First-principles data

When Hf2PdAg in P4/mmm is calculated with DFT (PBEsol), the density is 12.91 g/cm³, the mean distance to the nearest neighbour is 2.857 Å, the lattice constant a is 3.269 Å, the lattice constant c is 6.879 Å and the mean distance from the Hf site to its 14 nearest neighbours is 3.072 Å.